At the DD-r2SCAN level, C on O's site in monoclinic HfO2 (space group P21/c) (on the O site with 3 Hf neighbours at a mean 2.08 Å, net spin 1 μB at charge +3 and 0 μB at charge +2) (remark: it has rearranged away from the named sites; one charge is never the lowest (negative U); the spin is unsure; such values missed their lab check) shows a vertical emission energy if radiative (electron capture at charge +3) of 1.93 eV and a vertical photoionization energy (electron release from charge +2) of 4.32 eV.